First-principles data

r²SCAN+rVV10 predicts that Tl$_{5}$VO$_{5}$ in P1, No. 1 has a magnetization M of 0.00 μ_B/atom.
HSE06 gives ZnTaNbO$_{6}$ in P4$_{2}$nm, No. 102 a magnetization M of 0.00 μ_B/atom.
r²SCAN+rVV10 predicts that Ag$_{3}$VS$_{4}$ in P$\bar{4}$3m, No. 215 has a magnetization M of 0.00 μ_B/atom.
r2SCAN predicts that PtSnO$_{4}$ in Pmn2$_{1}$, No. 31 has a magnetization M of 0.00 μ_B/atom.